Simulation summary

When the reaction SiH4(g) + H* → SiH3* + H2(g) (exchange with a surface group; the molecule's Si atom gives one of its own H atoms to the leaving group, and takes the surface's) at a surface Si atom at a step's edge on stepped H-terminated 4H-SiC(000-1) surface with bilayer-high steps (2.62 nm² simulation cell) is calculated with r2SCAN+rVV10, the d(Si-Si) of the new bond, product is 2.39 Å and the Si-H bond length of the newly formed bond in the product is 1.49 Å.
When the reaction SiH2Br2(g) → SiH2Br* + Br* (dissociative adsorption) at the two atoms of one dimer (bare Si and bare Si) on otherwise Cl-covered Si(001)-2×1 (2.36 nm² cell) is calculated with r2SCAN+rVV10, the length of the new Si-Si bond in the product is 2.36 Å and the length of the newly formed Br–Si bond in the product is 2.22 Å.
When the reaction SiH2Cl2(g) → SiHCl2* + H* (dissociative adsorption) at the two atoms of one dimer (bare Si and bare Si) on clean Si(001)-2×1, with one Ge atom just under the site (2.36 nm² cell) is calculated with r2SCAN+rVV10, the d(Si-Si) of the new bond, product is 2.32 Å and the H-Si bond length of the newly formed bond in the product is 1.49 Å.
We ran r2SCAN+rVV10 on the reaction SiH4(g) → SiH3* + H* (dissociative adsorption) at the two atoms of one dimer (bare Si and bare Si) on clean (2×1)-reconstructed Si0.75Ge0.25(001) (2.41 nm² simulation cell) (remark: one random arrangement of the alloy) and found that its d(Si-Si) of the new bond, product is 2.34 Å and its H-Si bond length of the newly formed bond in the product is 1.49 Å.
When the reaction SiCl2(g) + Cl* → SiCl3* (insertion in a surface bond) at a surface Si atom on Si(001)-2x1:Cl containing one P atom in the subsurface position right below the reaction site (2.36 nm² simulation cell) is calculated with r2SCAN+rVV10, the d(Si-Si) of the new bond, product is 2.37 Å and the Si-Cl bond length of the newly formed bond in the product is 2.02 Å.
When the reaction Si2H6(g) → Si2H5* + H* (dissociative adsorption) at the two atoms of one dimer (bare Si and bare Si) on adsorbate-free Si(001)-(2×1) with one Sn atom immediately below the reaction site (2.36 nm² simulation cell) is calculated with r2SCAN+rVV10, the d(Si-Si) of the new bond, product is 2.34 Å and the H-Si bond length of the newly formed bond in the product is 1.49 Å.
When the reaction SiHCl3(g) → SiHCl2* + Cl* (dissociative adsorption) at the two atoms of one dimer (bare Si and bare Si) on otherwise H-covered Si0.25Ge0.75(001)-2×1, strained to the lattice of Si (−3.0%) (2.36 nm² cell) is calculated with r2SCAN+rVV10 (remark: one random arrangement of the alloy), the d(Si-Si) of the new bond, product is 2.33 Å and the Cl-Si bond length of the newly formed bond in the product is 2.08 Å.